Computed values

TiCaLi2O4 (#31) by r²SCAN -> density 2.92 g/cm³, energy above competing phases 31 meV/atom, cohesive energy 5.59 eV/atom
Zr4W3Re5 (Pm) by r²SCAN -> calculated band gap 0.00 eV
rutile GeO2 (P42/mnm) by HSE -> calculated band gap 3.74 eV; vs experiment: band gap 4.6 eV (rutile)
AuNiCa2 (#38), compare: mixture by BEEF-vdW against the same mixture relaxed again -> energy in BEEF-vdW above the mixture of its competing phases 50 meV per atom
V2MnSe3 (#194) by r²SCAN -> volume 19.1 Å³/atom
InCd6Hg4AgTe6Se6 (#1), NM calculation by r2SCAN+rVV10 -> density 6.49 g/cm³, cohesive energy 2.43 eV/atom
TiMg2O2N (#139) by r2SCAN+rVV10 -> energy of formation -2.57 eV/atom
LiGdAg3Ir3S8O32 (#2) by r²SCAN -> density 5.04 g/cm³, energy above competing phases 26 meV/atom, cohesive energy 4.47 eV/atom
Ga19BiAs20 (I-4) by r2SCANh -> calculated band gap 0.78 eV
HgCuSiPS2 (#4) by HSE -> volume 20.1 Å³/atom
Si2ON2 (#60), interstitial He by r²SCAN -> binding energy of one added He atom -0.34 eV, volume that one added He atom takes up 3.9 Å³, change of the cell's net moment with one He atom added 0.00 μB
(01-15)-oriented Al2Hf5C3 surface (#166) by r²SCAN -> surface energy 2.18 J/m2
bixbyite Al2O3 by r²SCAN -> shear modulus 142 GPa, Young's modulus 354 GPa; vs experiment: Al2O3 (phase not stated): shear modulus 148 GPa (ceramic), Young's modulus 380 GPa (whisker)
Li4ZnGe2Te3S4 (C2) by HSE -> calculated least direct gap 2.30 eV, calculated band gap with spin-orbit coupling 2.10 eV
Mn4KO8 (#87) by GGA-PBEsol -> energy of formation -1.83 eV/atom
(118)-oriented BiAu3Pt2Pd4 surface (#139) by r2SCAN+rVV10 -> surface energy 1.52 J/m2
(0001)-oriented PtRu3 surface (#166), sites: 2 by the study of adsorption in the RPA (on RPBE's orbitals and structures) -> energy of H on one atom less that at its best other site, in the RPA 0.03 eV
AlBe2Zn2LiS6 (#33) by r²SCAN -> electrons' distance to the next band at their edge 0.11 eV, holes' least distance to the next band, among the states near their edge 0.00 eV, hole mass in the lightest direction 1.25 mₑ, hole mass in the heaviest direction 1.75 mₑ, distance from the holes' edge to the other spin's 0.00 eV, holes' distance to the next band at their edge 0.01 eV
pyrochlore Y2Ge2O7 (#227) by HSE -> calculated least direct gap 5.31 eV
LiIn2GaSb2Te2 (P-4m2), (100) surface by r2SCAN+rVV10 (remark: may be polar) -> surface energy 0.56 J/m2
NiAs-type MgSe by r²SCAN -> volume 20.6 Å³/atom
(110)-oriented SnPdTl2Se4 surface (#140) by r²SCAN (remark: may be polar) -> surface energy 0.42 J/m2
HfSe3 (#11) by rev-vdW-DF2 -> density 7.36 g/cm³, energy above competing phases -23 meV/atom, states at Fermi level 0.09 per eV per atom
(100)-oriented AgCu3Sc4 surface (#229) by r²SCAN -> surface energy 1.61 J/m2
Cr3Co2O12 (#148) by r²SCAN -> energy of formation -1.58 eV/atom
Rh2CuTe4 (#12) by GGA-PBEsol -> shear modulus 31 GPa, Young's modulus 83 GPa
SnAgCaKO4 (#14), substitutional Pd impurity at the Ag site by the study of a defect (r2SCAN+rVV10, against HSE06's band edges) -> defect's formation energy in mid-gap, under the growth that favours it 1.83 eV
(10-11)-oriented SnGa2Sr3Ge3O14 surface (#150) by r²SCAN -> surface energy 1.18 J/m2
Al2Ba2S5 (#15), substitutional Fe impurity at the Al site by r2SCAN, against HSE06's band edges -> defect's donor level, below the conduction-band bottom 3.94 eV, defect's acceptor level, above the valence-band top 2.26 eV, defect's deepest level, from the nearer band edge 2.04 eV
Os2Hf3Sb2 (#139) by r²SCAN -> net moment 0.00 μB/atom
(02-21)-oriented Ca8Ga12O27 surface (#160) by r²SCAN (remark: may be polar) -> surface energy 1.28 J/m2
(101)-oriented IrZrSi surface (#62) by GGA-PBEsol -> work function 3.73 eV